| Crystal | Symmetry | Method | Remark | Electron band mass [mₑ] |
|---|---|---|---|---|
| ordered Cd0.8Zn0.2Te | R3m, No. 160 | GGA-PBEsol | - | 0.06 |
| ordered Sr0.5Ca0.5PbTe0.5SeS0.5 | Pm, No. 6 | r2SCAN-L | - | 0.26 |
| ordered Cs0.5Rb0.5SnBr3 | R32, No. 155 | LDA | - | 0.21 |
| RbKNb2O6 | R3m | GGA-PBEsol | - | 0.77 |
| Sr2CN2F2 | P-3m1 | r²SCAN | - | 0.61 |
| Sr3La2O6 | I4/mmm | TASK | - | 0.49 |
| Ra3Sr3Te2O4 | P-1 | GGA-PBEsol | - | 0.26 |
| Ag3NbSe2Te2 | Cmm2, No. 35 | r²SCAN | doubtful | 1.06 |
| MgHgSi2As4 | I-4 | r²SCAN | - | 0.10 |
| ordered KMg0.5Zn0.5As | P-4m2, No. 115 | GGA-PBEsol | - | 0.10 |
| ZrPbO4 | I41/a, No. 88 | MS-PBEl | - | 0.39 |
| SrPbSe2 | P4/mmm | r²SCAN | - | 0.17 |
| Rb2SrSnS4 | I-42m, No. 121 | GGA-PBEsol | - | 0.35 |
| BaCa3H4N4 | I4mm | TASK | - | 0.40 |
| Li3SO4F | P-43m, No. 215 | HSE03+SOC | - | 0.69 |
| K2LiI2Br | Immm, No. 71 | PBEsol+D3(BJ) | - | 0.33 |
| ZnIr2S4 | Fd-3m, No. 227 | r²SCAN | - | 0.34 |
| half-Heusler ZrIrSb | - | MN15-L | - | 0.67 |
| ordered Hg0.25Zn0.75S0.5Se0.5 | P3m1, No. 156 | AM05+U | - | 0.11 |
| Cs2HgSiSe4 | I-4, No. 82 | GGA-PBEsol | - | 0.34 |
| ordered CdS0.8Te0.2 | I-4, No. 82 | GGA-PBEsol | - | 0.09 |
| AlAsO4 | Cmmm, No. 65 | TASK | - | 0.36 |
| Ba2ZrPbO6 | Fm-3m, No. 225 | GGA-PBEsol | - | 0.37 |
| AuAlSeS | P-1, No. 2 | GGA-PBEsol | - | 0.25 |
| KTlBa2Br6 | R3, No. 146 | GGA-PBEsol | - | 1.29 |
| Na2ScSbTe4 | P2/m, No. 10 | GGA-PBEsol | - | 0.17 |
| Ag2CaPbCl6 | R3, No. 146 | GGA-PBEsol | - | 1.13 |
| ZnInGaZrN4 | Pm, No. 6 | r²SCAN | - | 0.22 |
| RbLiMgS2 | I-4m2, No. 119 | LDA | doubtful | 0.28 |
| K3AgBr3I | Cm, No. 8 | optB88-vdW | - | 0.39 |
| Sr5CaO6 | C2/m, No. 12 | HLE17 | doubtful | 0.60 |
| NaGaGeSe4 | I-4, No. 82 | GGA-PBEsol | - | 0.30 |